DFT results

At the rev-vdW-DF2 level, subsurface interstitial P under the Si/Ti-terminated Ti5Si3(0001) surface (2.1 P atoms/nm², most stable site up to 2.15 Å deep) shows a frozen-host frequency of the lowest-lying of the three vibrational modes of the phosphorus atom of 356 cm-1, a frequency ν of the second stiffest of the three localized P modes with the host held fixed of 395 cm-1 and a highest of the three P normal-mode frequencies in a rigid host of 396 cm-1.